First-principles data

| Compound | Case | Method | Remark | Result |
|---|---|---|---|---|
| N in place of O with additional H near the interface of amorphous SiO2 atop amorphous InGaZnO4 in model 2 | 6.4 Å into the a-InGaZnO4 from interface 1 | hybrid DFT (HSE06) | one site in one model; includes a wider rearrangement of the stack; not checked against measurements | dissociation energy for release of a free H atom, defect charge q = +2 in both initial and final states 2.43 eV |
| N on O's site with added H near the interface of amorphous Al2O3 on ZnO(11-20) | ZnO side of interface 1, d = 2.3 Å | HISS | one site in one model; the passivant doesn't stay bonded at the defect; not checked against measurements | dissociation energy for release of a free H atom, defect charge q = +3 in both initial and final states 3.55 eV; dissociation energy for release of a free H atom, defect charge q = +1 in both initial and final states 4.45 eV |
| C_O with added H near the a-HfO2/a-InGaZn4O7 interface | 3.7 Å into the a-InGaZn4O7 from interface 1 | HISS | one site in one model; a nearby site is lower; a lower state of another sort isn't counted; includes a wider rearrangement of the stack; the passivant doesn't stay bonded at the defect; an unsure charge correction; not checked against measurements | Eb(H) at EF = EV of a-InGaZn4O7 (vs. free H atom, Eb > 0 means bound) 5.56 eV |
| an S vacancy with added H near the interface of amorphous SiO2 on monolayer MoS2 | 1.5 Å into the monolayer MoS2 from interface 1 | HSE06+D3(BJ) | one site in one model; a broken-symmetry spin state; not checked against measurements | dissociation energy for release of a free H atom, defect charge q = -1 in both initial and final states 2.87 eV; energy to remove the bound H as a free atom, with EF at the CBM of monolayer MoS2 2.87 eV |